## HfMnGe(10-10) (space group No. 189), thickness t = 22.6 Å
PBEsol results
work function φ: 3.82 eV

## AlBN2(11-20) (space group No. 156), thickness t = 8.6 Å
PBE0@PBE results
calculated bandgap: 4.62 eV

## CoNiCu(0 1 0) (space group No. 44), thickness t = 3.6 Å
PBE results
degree of spin polarisation around EF: -75.79 %
highest spin moment of any atom: 1.907 Bohr magnetons

## Na3As-type rubidium arsenide(0001) (space group No. 194), thickness t = 16.3 Å
PET-OMat-S (machine-learned potential) results
surface energy σ: 0.15 J/m2

## Li4PtPdGa2 (space group R3m)
LDA results
density of states N(E) averaged over approximately EF ± 0.4 eV: 0.328 states/eV per atom

## Ta2NbC3 (space group No. 164)
PET-OMat-S (machine-learned potential) results
B0: 304 GPa

## C40 TaSi2 (space group P6422), (0001) surface, 10.9 Å film
PET-MAD-S 1.6 (machine-learned potential) results
surface energy σ: 2.25 J/m2

## TaAsBr (space group R3m), sheet, 2 layers
PBE+D3(BJ) results
cleavage energy Ecl: 0.65 J/m2

## TiNbSiGe (space group Pmmn)
PW91 results
calculated bandgap: 0.00 eV

## LaIn3(1 1 1) (space group No. 221), thickness t = 5.4 Å
revPBE results
density of states N(E) averaged over approximately EF ± 0.2 eV: 0.531 states/eV per atom

## Nb3AsP2 (space group No. 5)
WC results
remark: doubtful: it includes the strain energy of another functional's geometry
formation energy: -0.97 eV/atom

## spinel cadmium chromium sulfide, neutral V_Cr defect, pure-element reservoirs, 28-atom supercell
r2SCAN results
formation energy: 5.59 eV